[RPBE on r²SCAN geometries] B_i in amorphous W₃₆Si₁₄N₅₀, geometry-optimized from the largest cavities, site average (remark: not checked against measurements; a learned potential made the glass; the glass settled further at some sites): solution energy (against bulk B) = -0.49 eV